r²SCAN run on hexagonal B₃C₂₂Rb₂ in P6̄2m finished: density = 1.94 g/cm³, energy above competing phases = 22 meV/atom, cohesive energy = 7.02 eV/atom